First-principles data

sphalerite (zinc sulfide), uniaxial ε_[001] = -3%, ε<sub>⊥</sub> = 0
functional: r²SCAN
energy relative to the unstrained cell: 6.427 meV/atom
uniaxial stress, positive in tension: -3.364 GPa

KRb3Sr4Bi4 (space group I4mm, #107), +2.4% biaxial strain in the (001) plane
functional: SevenNet-0+D3(BJ) (machine-learned potential)
remark: doubtful: it relaxed to a cell whose proportions differ from the given one's by over 8%
energy relative to the unstrained cell: 4.442 meV/atom
mean in-plane stress, positive in tension: 0.637 GPa

stannite-type copper cadmium tin sulfide, ε_[001] = -1.2%, uniaxial
functional: r²SCAN
energy relative to the unstrained cell: 0.415 meV/atom
uniaxial stress, positive in tension: -0.516 GPa

Al<sub>3</sub>P<sub>2</sub>As (space group P3m1, trigonal), ε_[1-100] = +1.5%, uniaxial
functional: WC
energy relative to the unstrained cell: 1.724 meV/atom
uniaxial stress, positive in tension: 1.753 GPa

zinc-blende SiGe (space group F-43m, cubic), (111) biaxial strain, ε = +1%
functional: Tersoff (force field)
energy relative to the unstrained cell: 2.625 meV/atom
mean in-plane stress, positive in tension: 1.948 GPa

Si<sub>2</sub>SnGe (space group Cc, monoclinic), uniaxial ε_[001] = +2%, ε<sub>⊥</sub> = 0
functional: GFN1-xTB (tight binding)
energy relative to the unstrained cell: 3.874 meV/atom
uniaxial stress, positive in tension: 2.482 GPa

wurtzite cadmium sulfide, ε_[1-100] = +1.5%, uniaxial
functional: GGA-PBEsol
energy relative to the unstrained cell: 0.852 meV/atom
uniaxial stress, positive in tension: 0.756 GPa

Fr<sub>3</sub>CsPt<sub>2</sub>H<sub>4</sub> (space group Amm2, orthorhombic), +3% equibiaxial strain in (100), other strain components zero
functional: r2SCAN-L
energy relative to the unstrained cell: 4.013 meV/atom
mean in-plane stress, positive in tension: 0.899 GPa

zirconium disulfide (space group P6<sub>3</sub>mc, hexagonal), ε_[11-20] = +2%, uniaxial
functional: PET-OMat-S+D3(BJ) (machine-learned potential)
energy relative to the unstrained cell: 3.310 meV/atom
uniaxial stress, positive in tension: 2.382 GPa

MgYAuGa (space group F-43m), +2% uniaxial strain along [110]
functional: MACE-MPA-0 (machine-learned potential)
energy relative to the unstrained cell: 1.924 meV/atom
uniaxial stress, positive in tension: 1.475 GPa

Sn4SSe3 (space group R-3m), -3.6% uniaxial strain along [1-100]
functional: HSE06
energy relative to the unstrained cell: 6.864 meV/atom
uniaxial stress, positive in tension: -2.137 GPa

Mn<sub>5</sub>Fe (space group P-62m, hexagonal), +3.38% shear, axes [11-20] and [1-100]
functional: MEAM (force field)
energy relative to the unstrained cell: 1.705 meV/atom
shear stress: 1.309 GPa

germanium-III, +3% equibiaxial strain in (001), other strain components zero
functional: GGA-PBEsol
energy relative to the unstrained cell: 18.71 meV/atom
mean in-plane stress, positive in tension: 4.554 GPa

zirconium dialuminide (space group P6/mmm, hexagonal), ε_[1-100] = -3%, uniaxial
functional: PET-MAD-S 1.6 (machine-learned potential)
energy relative to the unstrained cell: 8.576 meV/atom
uniaxial stress, positive in tension: -5.339 GPa

AgAlO2 (space group P63/mmc), +2.25% uniaxial strain along [1-100]
functional: GGA-PBEsol
energy relative to the unstrained cell: 4.276 meV/atom
uniaxial stress, positive in tension: 5.737 GPa

CaPb<sub>2</sub>SnTe<sub>4</sub> (space group P4/mmm, tetragonal), (001) biaxial strain, ε = +1.2%
functional: GGA-PBEsol
energy relative to the unstrained cell: 3.549 meV/atom
mean in-plane stress, positive in tension: 1.408 GPa